HSE12s gives Ba1 Ca3 La2 (P4/mmm, no. 123) a cell volume per atom of 46 A^3/atom.